Computed values

copper sulfide (CuS<sub>2</sub>) (space group #166), neutral S-on-Cu antisite defect, Cu-rich case, periodic cell with 24 atoms
functional: r²SCAN
ΔE<sub>f</sub>: 3.10 eV

indium gallium telluride (In<sub>2</sub>GaTe<sub>3</sub>) (space group #164), neutral interstitial In, relative to the pure elements, supercell of 24 atoms
functional: r²SCAN
remark: doubtful
ΔE<sub>f</sub>: 1.33 eV

intermetallic Hf<sub>2</sub>MoFe<sub>3</sub> (space group #166), neutral Mo vacancy defect, relative to the pure elements, supercell of 24 atoms
functional: r²SCAN
remark: not the ground state
ΔE<sub>f</sub>: 2.44 eV

intermetallic ZrPd<sub>3</sub> (space group #139), neutral Pd vacancy defect (site 2 of 2), Zr-rich case, periodic cell with 32 atoms
functional: LDA
remark: doubtful: it includes the strain energy of another functional's geometry
ΔE<sub>f</sub>: 1.59 eV

rubidium potassium gold antimonide (RbKAuSb) (space group #11), neutral Rb vacancy defect, relative to the pure elements, supercell of 32 atoms
functional: MS-PBEl
remark: doubtful: it includes the strain energy of another functional's geometry
ΔE<sub>f</sub>: 1.14 eV

H2ZnSO5 (space group C2/c), neutral S vacancy, 36-atom cell, from the pure elements
functional: r²SCAN
ΔE<sub>f</sub>: 13.90 eV

niobium cobalt telluride (NbCo<sub>2</sub>Te<sub>3</sub>) (space group #11), neutral Te vacancy defect (next to 3 Co and 2 Nb), relative to the pure elements, supercell of 24 atoms
functional: r²SCAN
remark: doubtful: it includes the strain energy of another functional's geometry
ΔE<sub>f</sub>: 2.40 eV

intermetallic Nb<sub>2</sub>Ru (space group #164), neutral Nb vacancy defect (next to 2 Nb and 6 Ru), Ru-rich case, periodic cell with 54 atoms
functional: r2SCAN+SOC
ΔE<sub>f</sub>: 2.65 eV